Simulation summary

orthorhombic Li4Ag4SO3 (space group Imm2); PBE; aggregate compressional wave velocity V_P: 3.781 km/s; polycrystalline transverse sound velocity: 1.533 km/s; Debye characteristic temperature from elastic data: 206.1 K
WMoSeTe3 (space group P21/m), sheet, 1 layer; HSE06@PBE; calculated E_gap: 1.61 eV
GeSc2Se2Te2 (space group Imm2), (100) surface, 8.4 Å film; optB88-vdW; E_vac − E_CBM: 4.09 eV
monoclinic ordered Ta0.5Nb0.5P (space group Cm); PBEsol; near-Fermi-level density of states (DOS, window half-width ≈ 0.4 eV): 0.211 states/eV per atom
InGaS2 (space group P63mc), sheet, 2 layers; HSE06@PBE; calculated direct band gap: 2.321 eV
Nb2InC MAX phase (space group P63/mmc), neutral In vacancy, 32-atom cell; PBE; near-Fermi-level density of states (DOS, window half-width ≈ 0.4 eV): 0.475 states/eV per atom
orthorhombic tungsten diphosphide (space group Cmc21), (0 1 0)-oriented surface, 5.5 Å thick film; LDA; mean nearest-neighbour (NN) spacing: 2.293 angstrom; slab thickness between the outermost nuclei: 4.556 angstrom; separation of the closest pair of atoms: 2.215 angstrom
Sm-type lithium metal, substitutional gold (site 1 of 2), 1 in every 48 substituted; r2SCAN+D3(BJ); near-Fermi-level density of states (DOS, window half-width ≈ 0.4 eV): 0.419 states/eV per atom
rhombohedral InGaO3 (space group R-3), (0001)-oriented surface, 18.8 Å thick film; PBE+D3(BJ); E_vac − E_CBM: 4.53 eV
monoclinic ordered Hf0.5Ti0.5Si (space group P21/m), (0 1 0)-oriented surface, 7.4 Å thick film; PBE; surface energy γ: 1.85 J/m2
hexagonal manganese antimonide (space group P63/mmc), (11-20)-oriented surface, 6.0 Å thick film; PBE; total magnetic moment per atom: 1.73 μB/atom
bcc Fe (space group Im-3m), (110) surface, 17.7 Å film; LDA; work function: 4.91 eV; vs expt.: work function 5.05 eV (bcc, single crystal, (110) face)